Simulation summary

## aluminum arsenide, H_{i}, charge -1, C2v symmetry, atom: the defect's H, with 2 Al as neighbours
DFT-r2SCAN results
remark: the cell may be too small
on-site IFC along the stiffest principal axis (rest of the lattice fixed): 4.70 eV/Å²
on-site force constant along the intermediate principal axis (all other atoms fixed): 3.85 eV/Å²
lowest eigenvalue of the single-atom Hessian (all other atoms frozen): 2.34 eV/Å²
ΔZPE (H − D, harmonic approximation): 53 meV

## amorphous oxide with a metal composition of In:Ga:Zn = 5:1:6, Ga atom (bonded to 4 O; 3.94 Å from the defect) at an O vacancy (charge +2; the missing O was bonded to 2 In and 1 Ga; nearest metals In at 2.2 Å, Ga at 2.5 Å, Zn at 3.2 Å, Zn at 3.3 Å and In at 3.3 Å)
LAK on r2SCAN geometries results
remark: such values missed their lab check; a learned potential made the glass; includes a lasting rearrangement of the glass
⁷¹Ga C_Q: 12.0 MHz

## clean Cu(100), ordered monolayer of the phosphonic acid C12H27O3P (R-PO(OH)2 → RPO3H* + ½ H2, R = dodecyl), 3.94 molecules per square nanometre, with 1 in the computational cell
BEEF-vdW on rev-vdW-DF2 geometries results
remark: this kind of calculation missed its lab check; such changes were mostly too negative
Φ_coated − Φ_uncoated: -1.23 eV

## amorphous In-Ga mixed oxide with a molar In-to-Ga ratio of 3:1, O vacancy (charge +1; the missing O was bonded to 2 In and 1 Ga; nearest metals Ga at 2.0 Å, In at 2.3 Å, In at 2.4 Å, Ga at 2.9 Å and In at 3.5 Å)
HSE06 on r2SCAN geometries results
remark: not checked against measurements; a learned potential made the glass; it may ionize in a larger cell; this form is never the stable one in HSE06
RMS field spread σ_B of the whole In, Ga and H EPR hyperfine pattern about its center of gravity: 87.3 mT
second-moment width √M_2 of the full In, Ga and H ESR hyperfine envelope omitting the nucleus with the largest share of M_2: 67.8 mT
participation ratio P of the spin distribution (~180-atom cell, whole cell = 1): 0.081

## gaseous SnMe, name: methyltin
ωB97M-V//ωB97X-D3(BJ) results
Sn 5p weight in the excess-electron MO of the relaxed anion: 98 %
r_rms of the extra electron's orbital in the relaxed anion: 2.2 Å

## thermal ALD of Ru on Ru(0001) from Ru(CH2CHCHCH2)(PhEt), then HI, then H2, doses: 10 Pa for 2 s then 100 Pa for 10 s then 100 Pa for 10 s, with 5 s purges, PhEt: ethylbenzene
a mean-field microkinetic model on optB88-vdW//rev-vdW-DF2 (worse than guessing on published processes) results
remark: this model missed its lab check; the precursor already loosens a ligand as it lands; the model has no sink for the precursor's carbon, so any that stays limits growth; self-limited growth, with solid C favoured
net Ru GPC at 400 °C: 1.0 atoms/nm²

## the reaction Ir(EtCp)* → Ir(cyclo[C(CHCH3)CHCHCHCH])* + H* on Ir(211)
optB88-vdW//rev-vdW-DF2 results
remark: the same calculation in rev-vdW-DF2 missed its lab check
activation energy (E_a) relative to the adsorbed reactant state: 0.65 eV

## MoOCl4* + Zn* → MoOCl3* + ZnCl* on Mo(110) (14.3 Zn/nm² precoverage), A = 1.12 nm²
harmonic transition-state theory on r2SCAN+rVV10//rev-vdW-DF2 results
remark: the same calculation in rev-vdW-DF2 missed its lab check on clean surfaces' barriers; the barrier may be too low, as DFT didn't follow the whole path; DFT didn't follow the whole path; may be too fast, as any rise to the separated fragments isn't counted
log10(k_f/s⁻¹) at 200 °C, per site at unit coverages: 10.2
log10(k_f/s⁻¹) at 300 °C, per site at unit coverages: 10.7
log10(k_f/s⁻¹) at 400 °C, per site at unit coverages: 11.0

## amorphous In-Ga mixed oxide with a molar In-to-Ga ratio of 1:1, O atom (neighbours In at 2.09 Å (which has 5 O), In at 2.09 Å (5 O), In at 2.15 Å (6 O); 2.42 Å from the defect) at an O vacancy (charge +2; the missing O was bonded to 3 In and 1 Ga; nearest metals Ga at 2.0 Å, In at 2.3 Å, In at 2.5 Å, In at 2.7 Å and In at 3.3 Å)
r2SCAN with a full core hole results
remark: such values missed their lab check; a learned potential made the glass
defect-induced shift of the same atom's O K-edge onset: -0.27 eV
ΔE_centroid (O K-edge XAS, relative to the same atom without the defect): -0.20 eV

## gas-phase dissociative ionization e⁻ + In(allyl)Me → InMe + allyl⁺ + 2 e⁻
CCSD(T)//ωB97X-D3(BJ) results
remark: not checked against measurements
reaction threshold energy from thermochemistry at 0 K: 8.60 eV

## O vacancy in a stack of monoclinic HfO2(010) sandwiched between Pt(111) electrodes, N = 9.4×10¹³ cm⁻², 2.1 Å from the electrode's outermost plane at interface 2, site with 3 Hf and 1 Pt bonds
DFT-HSE06 results
remark: one site in one model; run without spin
ΔN_Bader of the electrode due to the defect (positive for electrons gained): 0.87

## amorphous InGaZnO4 of low density (5.53 g/cm³), O atom (bonded to 2 In and 1 Zn; 3.00 Å from the defect) at an O vacancy holding two H (charge 0; as two H on metals; the missing O was bonded to 2 In and 1 Zn; nearest metals In at 2.0 Å, Zn at 2.1 Å, In at 2.1 Å, Zn at 3.6 Å and Zn at 3.6 Å)
LAK on r2SCAN geometries results
remark: such values missed their lab check; a learned potential made the glass
¹⁷O C_Q: 3.84 MHz

## gallium arsenide, Re_{Ga}, N↑ − N↓ equivalent to 1 μB at q = +1 and 0 μB at q = 0
DFT-HSE06 results
(0/+1) charge transition level above the VBM: 0.27 eV
(0/+1) charge transition level below the CBM: 1.08 eV

## wurtzite-type GaN with boron substituted on 25% of the cation sites, zero pressure, one Ga36B12N48 SQS
DFT-r2SCAN results
remark: not checked against measurements
open-circuit longitudinal sound velocity along the c axis: 8.39 km s⁻¹

## m-hafnium oxide, Li_{i}, N↑ − N↓ equivalent to 0 μB at q = +1 and 1 μB at q = 0
DFT-r2SCAN results
remark: one charge is never the lowest (negative U)
mass-weighted displacement ΔQ between charge states +1 and 0: 2.00 amu^½ Å
largest single-atom relaxation between charge states +1 and 0: 0.17 Å

## the gas-phase dissociative electron attachment e⁻ + TiF2Cl2 → TiF2Cl⁻ + Cl
ωB97M-V//ωB97X-D3(BJ) results
remark: not checked against measurements; a ground state's spin is unsure
reaction threshold energy from thermochemistry at 0 K: 2.31 eV

## perovskite LaScO3, (001) film at +3% biaxial strain, space group P21/m
DFT-PBEsol results
remark: not checked against measurements
calculated band gap: 3.87 eV

## a-TiO2 (4.1 OH/nm²), HfCl4 adsorbed on a full inhibitor layer of 3-hexyne (bound by hexyne + H* → C6H11*; 2.7 per nm²), supercell area of 1.46 nm²
optB88-vdW//r2SCAN+rVV10 results
remark: not checked against measurements; one patch of a glass that a learned potential made
adsorption energy for molecular (undissociated) adsorption, negative if favourable: -1.84 eV

## process H2O + SiH(OH)(SiH3)2 → Si(OH)2(SiH3)2 + H2 in the aqueous phase, 1 M undissociated species in pure water, implicit solvent only
LC-ωPBE-D3(BJ)/SMD//B3LYP-D4 results
remark: checked against only a few measurements
Gibbs free energy of reaction at 25 °C: -69.2 kJ/mol

## tetragonal (P42/nmc) HfO2 with Ca on 3.12% of the cation sites and compensating vacancies on 1.56% of the O sites, clamped to the polar phase's (111) plane at 0% biaxial strain, in its own lowest orientation, one quasi-random Hf31CaO63 cell
DFT (LDA) results
remark: not checked against measurements; the tetragonal cell is distorted, and is tetragonal only on average
calculated band gap (counting any defect levels): 4.13 eV

## Cl on O's site in amorphous In-Zn oxide (In:Zn = 1:5), at an O site originally bonded to Zn at 1.96 Å, Zn at 1.99 Å, Zn at 2.01 Å, Zn at 2.09 Å, Fermi level at the conduction band minimum, against ½Cl2 and ½O2
DD-PBE0 results
remark: a learned potential made the glass; not checked against measurements; one site in one model
charged-state formation energy (q = +1): 1.84 eV

## SiI4 adsorbate on the Co/Si-terminated CoSi(100) facet
rev-vdW-DF2 results
remark: this method missed its lab check on binding energies; an adsorbate has partly split
adsorption free energy in the harmonic approximation at 200 °C and 10 Pa: -2.17 eV
adsorption free energy in the harmonic approximation at 300 °C and 10 Pa: -1.91 eV
adsorption free energy in the harmonic approximation at 400 °C and 10 Pa: -1.66 eV

## adsorbate-free (111) surface of CoSi2 with Si/Co/Si as its top three atomic layers, surface Si atom (bonded to 3 Co and 3 Si, and to C of the adsorbate; level with the adsorbate-free surface's top heavy atom) beside reacted AlMe2(OiPr) (split into C4H10AlO (on Co and Si) and CH3 (on Si)), 0.91 nm⁻² coverage
r2SCAN on r2SCAN+rVV10 geometries results
remark: other products may be lower
initial-state Bader charge of Si (no core hole): 1.06 e
atoms-in-molecules (AIM) charge on Si with the core vacancy present and its charge counted: 0.02 e

## amorphous In-Zn mixed oxide with a molar In-to-Zn ratio of 2:1, Zn atom (neighbours O at 1.93, 1.95, 1.97 and 1.98 Å; nearest metal In at 3.13 Å), quenched, defect-free, sample ID 2
r2SCAN ΔSCF results
remark: not checked against measurements; a learned potential made the glass
E_B(Zn 2p) − ⟨E_B(Zn 2p, defect-free film)⟩: -0.49 eV